When NiRh$_{2}$Ru$_{7}$ (P3m1) is calculated with optB86b-vdW, the DOS within ~0.2 eV of E$_{F}$ is 1.003 states/eV per atom.
When 3R-copper scandium oxide is calculated with r2SCAN, the bulk modulus K is 150 GPa.
When AgFe$_{4}$Hf (F-43m) is calculated with optB88-vdW, the DOS within ~0.2 eV of E$_{F}$ is 1.065 states/eV per atom, the spin polarization near the Fermi level is -46.72 % and the highest spin magnetic moment among all atomic sites is 2.065 Bohr magnetons.
We ran rev-vdW-DF2 on C18H12P4 (P-1) (at 3 GPa) and found that its CBM effective mass is 0.48 m₀.
When CrCsTe$_{2}$ (R3m) (under an applied pressure of 2 GPa) is calculated with MN15, the theoretical band-gap energy is 1.79 eV.
We ran RPA@r²SCAN on Nb4Mo (R-3m) and found that its E$_{form}$ is -0.05 eV/atom.
We ran BEEF-vdW on Sr2OPo (P4/nmm) and found that its E$_{form}$ is -2.20 eV/atom.
When RhFe$_{4}$Nb (F-43m) (moments aligned ↑↑↓↓) is calculated with PBEsol+SOC, the DOS within ~0.2 eV of E$_{F}$ is 1.846 states/eV per atom, the highest spin magnetic moment among all atomic sites is 1.280 Bohr magnetons, the max. abs. orbital moment on a single atom is 0.041 Bohr magnetons and the total energy with respect to the ferromagnetically initialised state is 133.8 meV per Fe atom.
We ran PET-MAD-S 1.6 (machine-learned potential) on NaCsPo (P4/nmm) (remark: without LO-TO splitting) and found that its top zone-centre optical mode is 166 cm⁻¹.
We ran PBEsol on Cd$_{2}$Mg$_{2}$Cs$_{4}$Sb$_{3}$As (Fmm2) (under an applied pressure of 1 GPa) (remark: doubtful: the gap is so narrow that the bands may be inverted) and found that its hole effective mass (harmonic mean over directions) is 0.370 m₀.
When Re$_{2}$Mo$_{2}$S$_{3}$Te$_{5}$ (P3m1) is calculated with rVV10, the E$_{form}$ is -0.16 eV/atom.
We ran PBEsol on K$_{4}$Na$_{2}$SbBi (P-6m2) and found that its theoretical minimum direct band gap is 0.201 eV.
When NiZrSi (P-62m) (fixed ZrRuSi cell) is calculated with vdW-DF-C09, the DOS within ~0.2 eV of E$_{F}$ is 0.514 states/eV per atom.
We ran HSE06@PBE on ZnCdTe$_{2}$ (R3m) (-2% (0001) biaxial strain) and found that its theoretical minimum direct band gap is 1.590 eV.
When Pd3Pb4 (R-3m) is calculated with PET-MAD-S 1.6 (machine-learned potential), the bulk modulus K is 73 GPa.
We ran PBEsol on Al$_{2}$Ag$_{2}$SeS$_{3}$ (C2) and found that its lattice parameter along the a axis is 11.97 Å, its cell length b is 5.657 Å, its c-axis length is 5.736 Å, its theoretical density is 4.304 g/cm^3, its mean nearest-neighbour distance is 2.339 Å and its cell angle beta (conventional cell) is 117.9 deg.